Computed values

Q: What does rev-vdW-DF2 give for MoCl5* dissociation to MoCl4* + Cl* on B/Mo(321) with 16.2 B atoms/nm² (1.11 nm² surface supercell) (remark: the search may have missed a lower arrangement of the layer)?
A: The Mo-Cl distance in the transition state (breaking bond) is 3.38 Å, the magnitude of the transition state's imaginary frequency (rigid slab) is 45 cm-1, the net Bader charge on the adsorbate in the transition state is -1.33 e and the zero-point correction to the forward barrier is -0.01 eV.